Computed values

rev-vdW-DF2 run on bare wurtzite ZnO(101̄0), ordered monolayer of the phosphonic acid C10H6F17O3P (R-PO(OH)2 → RPO3H* + H*, R = 1H,1H,2H,2H-perfluorodecyl, H* on a surface anion), Γ = 1.99 molecules nm⁻², 1/cell (remark: this kind of calculation missed its lab check; such tilts were far too large) finished: tail tilt angle θ from the surface normal = 62 degrees
rev-vdW-DF2 run on bare tetragonal SrTiO3(001), TiO2-ended, ordered monolayer of the carboxylic acid C5H10O2 (R-COOH → RCOO* + H*, R = butyl, H* on a surface anion), 3.3 molecules per nm², 1 per cell (remark: this kind of calculation missed its lab check; such tilts were far too large) finished: tail tilt angle θ from the surface normal = 78 degrees
rev-vdW-DF2 run on bare GaN(101̄0) surface, ordered monolayer of the carboxylic acid C13H10O2 (R-COOH → RCOO* + H*, R = biphenyl-4-yl, H* on a surface anion), Γ = 3.04 molecules nm⁻², 1/cell (remark: this kind of calculation missed its lab check; such tilts were far too large) finished: tail tilt angle θ from the surface normal = 48 degrees
rev-vdW-DF2 run on pristine Al(111), ordered monolayer of the sulfonic acid C12H26O3S (R-SO3H → RSO3* + ½ H2, R = dodecyl), Γ = 4.84 molecules nm⁻², 1/cell (remark: this kind of calculation missed its lab check; such tilts were far too large) finished: tail tilt angle θ from the surface normal = 36 degrees
rev-vdW-DF2 run on pristine Ir(111), ordered monolayer of the thiol C10H5F17S (R-SH → RS* + ½ H2, R = 1H,1H,2H,2H-perfluorodecyl), Γ = 2.24 molecules nm⁻², 1/cell (remark: this kind of calculation missed its lab check; such tilts were far too large) finished: tail tilt angle θ from the surface normal = 57 degrees
rev-vdW-DF2 run on bare rutile TiO2(110), ordered monolayer of the alcohol C10H5F17O (R-OH → RO* + H*, R = 1H,1H,2H,2H-perfluorodecyl, H* on a surface anion), 2.61 molecules per nm², 1 per cell (remark: this kind of calculation missed its lab check; sensitive to the slab's thickness; such tilts were far too large) finished: tail tilt angle θ from the surface normal = 50 degrees
rev-vdW-DF2 run on alpha-phase Al₂O₃ with a clean exposed (0001) plane, ordered monolayer of the carboxylic acid C7H5F9O2 (R-COOH → RCOO* + H*, R = 1H,1H,2H,2H-perfluorohexyl, H* on a surface anion), Γ = 2.56 molecules nm⁻², 1/cell (remark: this kind of calculation missed its lab check; such tilts were far too large; includes a rearrangement of the surface) finished: tail tilt angle θ from the surface normal = 64 degrees
rev-vdW-DF2 run on clean rutile GeO₂ (110) surface, ordered monolayer of the sulfonic acid C10H5F17O3S (R-SO3H → RSO3* + H*, R = 1H,1H,2H,2H-perfluorodecyl, H* on a surface anion), Γ = 2.8 molecules nm⁻², 1/cell (remark: this kind of calculation missed its lab check; sensitive to the slab's thickness; such tilts were far too large) finished: tail tilt angle θ from the surface normal = 46 degrees
rev-vdW-DF2 run on bare NiAl(110) surface, ordered monolayer of the carboxylic acid C11H5F17O2 (R-COOH → RCOO* + ½ H2, R = 1H,1H,2H,2H-perfluorodecyl), Γ = 2.89 molecules nm⁻², 1/cell (remark: this kind of calculation missed its lab check; such tilts were far too large) finished: tail tilt angle θ from the surface normal = 48 degrees